formula, space group, case, method, work function φ [eV]
trigonal InAuNiSn, P3m1, "(11-20) facet, 4.2 Å film", PBE, 4.25
orthorhombic NiGe, Pnma, "(100) facet, 10.8 Å film", r2SCAN, 4.76